{"formula": "Ca6Bi2S3", "sg": "C2/m", "xc": "r²SCAN+rVV10", "crystal density [g/cm^3]": 3.80, "formation energy with respect to competing phases [meV per atom]": 176, "E_coh per atom [eV/atom]": 4.17, "density of states at the Fermi level [per eV per atom]": 0.05}
{"formula": "Y3Ge2", "sg": "R-3", "xc": "GGA-PBEsol", "crystal density [g/cm^3]": 5.54, "formation energy with respect to competing phases [meV per atom]": 58, "density of states at the Fermi level [per eV per atom]": 0.66}